Calculated properties

Calculations on dissociation of adsorbed MoOBr4 into MoOBr3* and Br* on Si-terminated Mo3Si(110) with harmonic transition-state theory on rev-vdW-DF2 (remark: this method missed its lab check on barriers) yield a 200 °C forward rate constant, log10(k/s⁻¹) of 11.2, a 300 °C forward rate constant, log10(k/s⁻¹) of 11.4, a 400 °C forward rate constant, log10(k/s⁻¹) of 11.6, a log10 of the reverse rate coefficient in s⁻¹ per surface site at 300 °C, for unit coverages of the reacting species of 5.0 and a base-10 logarithm of the reactive sticking coefficient at 300 °C of 0.0.

With DFT-r2SCAN, we obtain for a Zn atom (bonded to 4 O; 3.34 Å from the defect) at interstitial H (charge +1; as a hydroxyl; nearest metals Zn at 2.4 Å, In at 2.5 Å, In at 2.8 Å, Ga at 2.9 Å and Zn at 2.9 Å) in amorphous oxide with a metal composition of In:Ga:Zn = 1:3:2 (remark: not checked against measurements; a learned potential made the glass; without the cell's charged background, about 0.2 eV higher per unit of positive charge; with the core hole its sign may differ) an initial-state ΔBE(Zn 1s) vs. the Zn mean in the defect-free film of -0.04 eV and an initial-state contribution to the Zn 1s binding energy shift, referenced to the same atom with no defect present of 0.06 eV.

Calculations on the gas-phase reaction Ta(iPr)Cl4 → TaCl4 + iPr with r2SCAN-D4//PBE0-D3(BJ) yield an enthalpy of bond dissociation at 298 K of 183.9 kJ/mol.

With PBEsol ΔSCF on HSE06 geometries, we obtain for a C atom (bonded to 4 Si at 1.90 to 1.96 Å; 1.9 Å from the defect's centre; 1.2 Å into the 4H-SiC from the interface at the Si face (0001) of 4H-SiC) at a Si dangling bond (backed by three C) (charge 0; spin moment 1 μB; 0.7 Å into the 4H-SiC from the interface at the Si face (0001) of 4H-SiC) in a stack of SiO2 on the {0001} faces of 4H-SiC (structural model 3) (remark: atoms' shifts narrowly missed their lab check; one small model of the interface; the mean of any spin-split line) a XPS binding-energy shift of C 1s from the same atom's defect-free value of 0.04 eV.

Calculations on V_O with added N near the a-SiO2/a-InGaZnO4 interface (model 2) (1.7 Å from interface 1 on the amorphous SiO2 side) with DFT-r2SCAN (remark: one site in one model; includes a wider rearrangement of the stack; not checked against measurements) yield a binding energy with respect to atomic N (positive = exothermic binding), q = +2 → +2 of 3.49 eV, an E_bind of N (isolated-atom reference, positive = stable against loss of the atom), EF at the amorphous InGaZnO4 VBM of 3.49 eV and a nitrogen binding energy (positive when bound, relative to the free atom) for a midgap Fermi level in amorphous InGaZnO4 of 4.41 eV.

Calculations on a parallel bilayer of HfS2 on H-MoTe2 in AbA CaB stacking (atomic planes listed from the bottom, A/B/C for anions, layers strained to share one in-plane unit cell) with optB86b-vdW (remark: not checked against measurements; rough, as the gap is nearly or fully closed) yield an absolute VBM position (referenced to the vacuum above) of -5.384 eV and a CBM energy referenced to the top-surface vacuum level of -5.391 eV.

Calculations on wurtzite GaN with Be on 2.08% of the cation sites and O on 2.08% of the anion sites (σ = 0, monodomain, single SQS configuration, Ga47BeN47O) with r2SCAN+rVV10 (remark: not checked against measurements) yield an elastic stiffness C11 of 355 GPa, an elastic stiffness C12 of 131 GPa, an elastic stiffness C13 of 96 GPa, an elastic stiffness C33 of 401 GPa and an elastic stiffness C44 of 96 GPa.

With optB88-vdW//r2SCAN+rVV10, we obtain for HfCl4 adsorbed on a full inhibitor layer of pyrrole (bound by pyrrole → C4H4N* + ½ H2; 4.0 per nm²) on pristine Cu(111) (1.48 nm² supercell) (remark: not checked against measurements; the inhibitors move aside, over an unknown barrier) an E_ads of the molecule (negative = bound) of -1.12 eV.

With PBEsol on HSE06 geometries, we obtain for the model's only Hf atom bonded to five O in the amorphous HfO2 in a stack of amorphous HfO2 film on amorphous In3GaZn2O8 (remark: atoms' shifts narrowly missed their lab check; one small model of the interface; the frozen core made Hf's shifts 21% too large in test molecules) an initial-state Hf 4f chemical shift referenced to the mean peak position inside the amorphous HfO2 layer of -0.32 eV.

Calculations on the band of the Mo-O stretch of OH bonded to Mo and Zn (mixed with the skeletal bend at Zn bonded to four O; bend of OH bonded to three Zn; one mode per cell) at the reacting site after the step O-H* + MoO2Cl2 → O-MoO2Cl* + HCl on ZnO(0001) (wurtzite, hydroxylated, bridging OH 5.6/nm²) (cell area 1.1 nm²) with DFT-PBEsol (remark: not checked against measurements; the slab has an unscreened polarization field; the product may have lower forms) yield an out-of-plane IR intensity per cell of 0.0 km/mol.

With r2SCAN+rVV10, we obtain for the reaction CH4(g) + H* → CH3* + H2(g) (exchange with a surface group; the two bonds swap partners) at a surface Si atom at a step's edge on vicinal 4H-SiC(000-1) surface with bilayer steps and H termination (2.62 nm² surface cell) (remark: not checked against measurements) a forward reaction barrier from the adsorbed state of 3.54 eV, a saddle-point energy relative to the separated reactants of 3.39 eV, a reverse barrier from the adsorbed products of 3.06 eV and a max(Ej − Ei) over all states i and later states j of the reaction path, including the desorbed state of 3.54 eV.

Calculations on the initial complex of IrF6 with Al(CH3)3 on the gas-phase ligand-exchange pathway to Ir(CH3)F5 + Al(CH3)2F (S = 3/2) with r2SCAN-D4//ωB97X-D3(BJ) (remark: not checked against measurements; strong spin-orbit coupling is left out) yield a ΔH(298 K) relative to separated reactants of -158.4 kJ/mol.

With r2SCAN-D4//ωB97X-D3(BJ), we obtain for the gas-phase dissociative ionization e⁻ + GeMe2I → GeMeI⁺ + CH3 + 2 e⁻ (remark: not checked against measurements) a thermochemical threshold Eth(0 K) of 10.00 eV.

Calculations on CH3O* on Si-terminated tetragonal MoSi2(112) (surface cell area 1.24 nm²) with optB88-vdW//rev-vdW-DF2 (remark: not checked against measurements; the surface itself rearranges; at best metastable in rev-vdW-DF2; may be far too high, as forms that rebuild the surface were set aside) yield a ΔEf per adsorbate at θ = 12.1 nm⁻² (ref. CH4(g), H2O(g), H2(g)) of 0.55 eV.

Calculations on an In atom (bonded to 5 O at 2.05 to 2.48 Å) in amorphous oxide with a metal composition of In:Ga:Zn = 1:2:1 (sample 1, generated by quenching, no defect introduced) with r2SCAN with semicore states (remark: such values missed their lab check, which had only other elements; a learned potential made the glass) yield a ¹¹⁵In nuclear quadrupole coupling constant (C_Q) of 209 MHz.

With DFT-HSE06, we obtain for an interstitial vanadium atom in Si (charge 0, spin 5/2, about Td symmetry, nucleus: Si with 4 Si at 2.35 to 2.36 Å, 8.18 Å from the atom with the most spin, mean of 12 alike) (remark: the ground state is unsure; the isotropic part lacks core polarization) a ²⁹Si isotropic hf coupling (Axx + Ayy + Azz)/3 of -1.23 MHz and an axial component b of the ²⁹Si hyperfine tensor (A∥ = a + 2b) of -0.08 MHz.